[ωB97X-D3(BJ)] gas-phase protolysis TaH3Cp2 + CH3C(O)OH → TaH2(CH3C(O)O)Cp2 + H2: entropy change of the reaction at 298 K and 1 bar = -57.2 J/(mol K), reaction zero-point energy change ΔE_ZPE = -17.5 kJ mol⁻¹
[ωB97X-D3(BJ)] the gas-phase ligand exchange MoO2(acac)2 + SiH3N(CH3)2 → MoO2(N(CH3)2)(acac) + SiH3OC(CH3)(CHC(CH3)(O)), acac: acetylacetonate: entropy change of the reaction at 298 K and 1 bar = 13.5 J/(mol K), reaction zero-point energy change ΔE_ZPE = 1.7 kJ mol⁻¹